DFT results

Compound & Case & Functional & Remark & Result \\
\hline
amorphous Al2O3 surface bearing 7.2 OH groups per nm² & reaction [C2H3O2]* + Hf(NMe2)4 → NMe2* + [C2H3O2]Hf(NMe2)3* (Hf(NMe2)4 = tetrakis(dimethylamido)hafnium) at a full inhibitor layer of acetic acid (bound by AcOH + OH* → C2H3O2* + H2O; 5.4 per nm²), less one molecule per cell,, 1.11 nm² cell & r²SCAN+rVV10 & one patch of a glass that a learned potential made; the reference layer relaxed to a lower form; the slab has a lower form & net Bader charge of the reacting Al atom at the TS 2.58 e; net Bader charge of the reacting O atom at the TS -1.39 e; net Bader charge of the reacting Hf atom at the TS 2.47 e; net Bader charge of the reacting N atom at the TS -1.26 e \\
bare Cu(111) surface & reaction AlEt3 → AlEt2* + Et* (AlEt3 = triethylaluminium), 0.88 nm² cell & r²SCAN+rVV10 & crowded by its periodic images & net Bader charge of the reacting Al atom at the TS 2.07 e; net Bader charge of the reacting C atom at the TS -0.30 e \\
(2×2)-O/Ru(0001) with 1/4 ML of O at hcp sites & reaction AlMe3 → AlMe2* + Me* (dissociative adsorption), 1.01 nm² cell & r²SCAN+rVV10 & the saddle covers only a later part of the step & net Bader charge of the reacting Al atom at the saddle point 2.37 e; net Bader charge of the reacting C atom at the saddle point -0.33 e \\
a-AlF3 & ligand transfer F* + SiCl4 → Cl* + SiFCl3, which hands Cl to a top Al atom (originally bonded to 5 F), 1.39 nm² cell & r²SCAN+rVV10 & one site of one small amorphous model & Bader charge of the reacting Al at the TS 2.63 e; Bader charge of the reacting F at the TS -0.90 e; Bader charge of the reacting Si at the TS 3.04 e; Bader charge of the reacting Cl at the TS -0.75 e \\
α-cristobalite SiO2(101) surface with a single-silanol density of 4.9 nm⁻² & reaction O-AlMe(OiPr)* + O3 → O-Al(OiPr)(OOOMe)* (oxidant's insertion; following O-H* + AlMe2(OiPr) → O-AlMe(OiPr)* + CH4; the grafted Al is bonded to one O and one OH of the surface), 1.63 nm² cell & r²SCAN+rVV10 & - & net Bader charge of the reacting Al atom at the saddle point 2.53 e; net Bader charge of the reacting C atom at the saddle point -0.71 e \\
AlN(10-10) surface with one terminal Al-F bond per top-layer Al and one terminal N-H bond per top-layer N & etch step *AlF + *NH + HF(g) + HF(g) → *AlF-F + *NH-H + HF(g) (HF splitting its H-F bond over AlF and NH, with a second HF as the proton's relay), 0.93 nm² cell & r²SCAN+rVV10 & charges from the smooth valence density & net Bader charge on the Al atom involved in the reaction at the transition state 2.47 e; net Bader charge on the N atom involved in the reaction at the transition state -1.97 e \\
otherwise adsorbate-free GaN(10-10) surface & reaction H* + H* → H2(g) (recombinative desorption) at two bonded surface atoms (Al-H and N-H), 1.32 nm² cell & r²SCAN+rVV10 & - & net Bader charge of the reacting Al atom at the saddle point 2.48 e; net Bader charge of the reacting N atom at the saddle point -1.83 e \\